Calculated properties

Formula  Symmetry  System  Method  Result
inverse perovskite LiSrH3  Pm-3m  -  r2SCAN + SOC  r2SCAN-calculated gap including spin-orbit effects 2.42 eV
TaNi3Pd2  Cmmm  -  r²SCAN  average Bader charge of Ta 1.48 e; average Bader charge of Ni -0.15 e; average Bader charge of Pd -0.51 e
CuSn2S4  Fd-3m  -  HSE06  calculated band gap Eg 0.00 eV
BaAg6Zn2  P4/mmm  -  r²SCAN  real part of the relative permittivity at 633 nm -19; ε2 at 633 nm 10
Rb2Ce2CdSe6  C2/m  -  r2SCAN+rVV10  distance between the nearest cerium and selenium atoms 2.85 Å; distance between the nearest cadmium and selenium atoms 2.86 Å; distance between the nearest rubidium and selenium atoms 3.42 Å
Ba2Zn2O2TeSe  P3m1  -  HSE06  calculated direct band gap 1.94 eV; calculated SOC-corrected band gap 1.65 eV; calculated lowest direct bandgap including spin-orbit interaction 1.65 eV
CuGe  P6_3/mmc  -  r²SCAN  small-sphere absorption in water over the 400–700 nm range 8.5 μm²/μm³; small-sphere absorption in water over the 700–1350 nm range 2.3 μm²/μm³
YSc5Ag4  P4/mmm  -  r²SCAN  distance between the nearest scandium and silver atoms 2.96 Å; distance between the nearest yttrium and scandium atoms 3.41 Å
Th2Zn17-type samarium iron nitride  -  -  r²SCAN  mean Bader basin volume V_Bader of Sm 16.9 Å³; mean Bader basin volume V_Bader of Fe 12.6 Å³; mean Bader basin volume V_Bader of N 10.1 Å³
Cs3Tl3PbI8  R-3m  -  r2SCAN+rVV10  formation enthalpy -1.11 eV atom⁻¹
Ba3Au4Zn7  C2/m  -  r²SCAN  electronic DOS at the Fermi energy 0.44 per eV per atom
AgMg2GeTe4  I-42m  -  r2SCAN+rVV10  unscreened Drude plasma energy 1.68 eV; unscreened plasma energy (minimum over polarisation directions) 1.18 eV; position of the lowest plasmon resonance 0.60 eV; onset of interband transitions 1.09 eV; width of the transparency window above the plasmon 0.49 eV; total solar absorptance of an opaque surface 74 %
GaSBr7  Pc  -  r2SCAN+rVV10  volume 32.4 Å³ per atom
La2Co2P2N  C2/m  -  r2SCAN + SOC  magnetic anisotropy constant K 0.41 MJ/m³; magnetocrystalline anisotropy energy 0.15 meV per magnetic atom; μ₀H_a 3.9 T; κ (magnetic hardness) 2.70; upper limit of the energy product 14 kJ/m³; spin magnetization 0.27 T
KLiBaBr4  P21/m  -  r2SCAN+rVV10  m*_DOS (electrons) 0.56 m_e; Nc at 300 K 1e+19 cm^-3; energy separation between the two lowest conduction bands 0.56 eV; mh 1.2 m_e; hole DOS mass mdh 3.1 m_e; valence band effective density of states Nv at 300 K 1.3e+20 cm^-3
Hg2V3Cl8  C2/m  -  r2SCAN+U+rVV10  formation enthalpy -1.22 eV atom⁻¹
AuInSb  P3m1  -  r2SCAN+rVV10  formation enthalpy -0.08 eV atom⁻¹
Rh2Al8Ge  C2/m  -  r²SCAN  4d-projected local density of states at the Fermi level per eV per rhodium atom 0.23; 3p-projected local density of states at the Fermi level per eV per aluminum atom 0.19; 4s-projected local density of states at the Fermi level per eV per germanium atom 0.097; 4p-projected local density of states at the Fermi level per eV per germanium atom 0.23
CaSnS2F  P4/nmm  tin-119 Mössbauer spectra  r2SCAN+rVV10  Sn isomer shift relative to CaSnO3 or SnO2 2.41 mm/s; quadrupole splitting ΔEQ of Sn 1.39 mm/s; EFG Vzz (Sn) -16.7 ×10²¹ V/m²; EFG asymmetry parameter η at the Sn site 0.00
Cs2InTiBr6  C2/m  -  r2SCAN+U+rVV10  calculated direct band gap 1.41 eV
Yb3Pt2Ga9  Immm  -  r²SCAN  volume 17.9 Å³ per atom
Sc6RuIn5  Cmmm  -  r²SCAN  small-sphere absorption in water over the 400–700 nm range 14 μm²/μm³; small-sphere absorption in water over the 700–1350 nm range 4.2 μm²/μm³
Sc3PdAl3Ge2  P-62m  -  r²SCAN  reflectance trough wavelength 400 nm; dip reflectivity R_dip 45 %
Ba3Zn4Ga2  C2/m  -  r²SCAN  mean Bader basin volume V_Bader of Ba 30.5 Å³; mean Bader basin volume V_Bader of Zn 26.4 Å³; mean Bader basin volume V_Bader of Ga 30.3 Å³